compound & space group & functional & result \\
\hline
Pt3GeBi2 & Cmcm & r²SCAN & average volume of platinum atoms by Bader partitioning 21.2 Å^3; average volume of germanium atoms by Bader partitioning 14.5 Å^3; average volume of bismuth atoms by Bader partitioning 23.3 Å^3 \\
Ba$_2$IrO$_4$ & P4/mmm, #123 & r²SCAN & G 33.4 GPa; modulus of elasticity 85.2 GPa; Poisson's ratio 0.27; crystal density 6.57 g cm⁻³; K 62.9 GPa; A^U 0.55 \\
MoRuB & Pnma, #62 & r²SCAN & unscreened Drude plasma frequency ħω_p 3.49 eV; lowest of the three principal unscreened plasma energies 2.12 eV; opaque-surface solar absorptance α$_{sol}$ 41 %; daylight transmittance of a 10 nm film 11 %; hyperbolic bandwidth 0.00 eV; avg. Im ε$_{inter}$ for λ from 800 to 2500 nm 36 \\
RbRhF5 & Imma & r²SCAN & electron DOS effective mass 36 mₑ; CB effective density of states at 300 K 5.4e+21 cm^-3; energy separation to the next conduction band of the same spin 0.54 eV; m$_h$* 6.6 mₑ; hole DOS mass m$_{dh}$ 11 mₑ; effective density of states in the valence band at 300 K 9.4e+20 cm^-3 \\